Computed values

* Co4FeZr (F-43m): PET-OMat-S (machine-learned potential) frequency of the lowest Γ-point optical mode (negative values denote imaginary frequencies) 111.1 cm⁻¹
* Au3Mn (I4/mmm): vdW-DF-C09 (remark: not the ground state; doubtful: it includes the strain energy of another functional's geometry) enthalpy of formation 0.03 eV per atom
* Ga2B2NP3 (P3m1): DFT-PBEsol theoretical energy band gap 0.00 eV
* FeMn2Ba3O9 (P3m1): TM electronic DOS in a window of about ±0.4 eV centered on the Fermi energy 0.369 states/eV per atom, spin polarisation near the Fermi level 36.17 %, largest atomic spin magnetic moment 3.203 Bohr magnetons
* Mo2WTaSe8 (P-6m2), -1.5% (0001) biaxial strain: rev-vdW-DF2 volume 20.4 Å³/atom
* NbWMo2Te8 (Pmm2): r²SCAN+rVV10 electronic DOS in a window of about ±0.4 eV centered on the Fermi energy 0.315 states/eV per atom
* Cu7Fe (Fm-3m): DFT (LDA) (remark: not the ground state) net magnetization 0.31 μB per atom
* EuPd5 (P6/mmm): PBEsol+SOC electronic DOS in a window of about ±0.2 eV centered on the Fermi energy 2.130 states/eV per atom, largest atomic spin magnetic moment 6.353 Bohr magnetons, maximum absolute m_orb over all atomic sites 0.808 Bohr magnetons
* Ni3CoV2 (P4/mmm): DFT-PBEsol enthalpy of formation -0.12 eV per atom
* Ni3Pt5Co2 (C2/m), biaxially strained by +1.6% in the (001) plane, cell otherwise fixed: DFT (r2SCAN) net magnetization 0.88 μB per atom
* SnGe4S3Te2 (R3m): DFT-PBEsol theoretical energy band gap 0.26 eV
* yttrium hexaboride (Pm-3m): HSE12s electronic DOS in a window of about ±0.2 eV centered on the Fermi energy 0.107 states/eV per atom
* LaErLi2Si2 (P-3m1): PET-OMat-S (machine-learned potential) frequency of the lowest Γ-point optical mode (negative values denote imaginary frequencies) 77.07 cm⁻¹
* Ti3SSe3Te2 (P3m1): HSE06+D3(BJ) electronic DOS in a window of about ±0.2 eV centered on the Fermi energy 0.202 states/eV per atom
* GaCd2LiS4 (I-42m): WC average electron effective mass 0.20 m_e
* V5Nb (Cmmm), -1.5% (001) biaxial strain: DFT-PBEsol volume 13.6 Å³/atom
* Zr3Te2 (I4/mmm): MS-PBEl (remark: doubtful: it includes the strain energy of another functional's geometry) enthalpy of formation -0.77 eV per atom
* PtSrAs2 (Cmcm): PET-OMat-S (machine-learned potential) enthalpy of formation -0.82 eV per atom
* CsClF2 (P63/mmc): BLYP VRH shear modulus G 1.59 GPa, Hill-averaged Young's modulus 4.58 GPa, elastic constant C11 18.67 GPa, elastic constant C12 10.99 GPa, elastic constant C13 11.64 GPa
* ordered Sn0.5Ge0.5Se0.125S0.125Te0.75 (P-1), +1.2% (001) biaxial strain: DFT (r2SCAN) theoretical smallest direct gap 0.260 eV
* NiGeO3 (R32), R32 order with 75% unlike pairs: hybrid DFT (HSE06) theoretical energy band gap 3.53 eV
* Ga2Fe2Te5 (P-3m1): rVV10 (remark: not the ground state) net magnetization 0.60 μB per atom
* MoSn2S2Se4 (P3m1), at 6 GPa: DFT (r2SCAN) electronic DOS in a window of about ±0.2 eV centered on the Fermi energy 0.149 states/eV per atom
* ordered Mg0.5Cd0.5CuTe2 (I-4m2): DFT-PBEsol electronic DOS in a window of about ±0.2 eV centered on the Fermi energy 0.555 states/eV per atom
* Ga2InBSb4 (R3m): DFT (r2SCAN) volume 27.7 Å³/atom
* PbCs2F2Br4 (I4/mmm): hybrid DFT (HSE06) volume 35.6 Å³/atom
* C10H12N2S4 (P-1): HSE06+D3(BJ) theoretical energy band gap 3.85 eV
* Co4Pt3Mn2 (C2/m), -2.4% biaxial strain in the (001) plane: DFT-PBEsol net magnetization 1.36 μB per atom
* CuLi2SbS4 (Pc), -2% (001) biaxial strain: DFT (r2SCAN) volume 20.6 Å³/atom
* BiSb3P4S4 (P1): rVV10 enthalpy of formation -0.10 eV per atom
* wurtzite AlAs (P63mc), -1% uniaxial strain along [0001]: PBEsol+D3 theoretical smallest direct gap 1.770 eV; vs measured: unstrained AlAs (F-43m): smallest direct gap = 3.13 eV (Γ point)
* SnNb3S5Se3 (P3m1), at p = 1.5 GPa: GFN1-xTB (tight binding) theoretical energy band gap 0.00 eV